{"formula": "glassy InGaZnO4", "case": "Zn atom (bonded to 4 O; 2.98 Å from the defect) at an O vacancy (charge +2; the missing O was bonded to 2 In and 2 Ga; nearest metals Ga at 2.2 Å, In at 2.3 Å, Ga at 2.3 Å, In at 2.7 Å and Zn at 3.0 Å)", "xc": "DFT-r2SCAN", "remark": "not checked against measurements; a learned potential made the glass; includes a lasting rearrangement of the glass; without the cell's charged background, about 0.2 eV higher per unit of positive charge; with the core hole its sign may differ", "initial-state Zn 1s binding-energy shift (relative to its element's mean in the defect-free film) [eV]": 0.03, "initial-state Zn 1s binding-energy shift (relative to the same atom without the defect) [eV]": 0.07}